r2SCAN+rVV10 gives C₃H₆CrN₂O₆ (P2₁/m) (pressure: 2 GPa) a lowest optical phonon at the zone centre (negative if imaginary) of 34.96 cm⁻¹.
MACE-MPA-0 (machine-learned potential) predicts that CoNiPd₂Si₄ (Pm) has a lowest optical phonon at the zone centre (negative if imaginary) of 95.38 cm⁻¹.
DFT (PBEsol) gives BiCd₃Cl₃ (Pm) a lowest optical phonon at the zone centre (negative if imaginary) of 20.61 cm⁻¹.
HSE06 hybrid DFT predicts that NiAs-type titanium monoantimonide has a lowest optical phonon at the zone centre (negative if imaginary) of 146.3 cm⁻¹.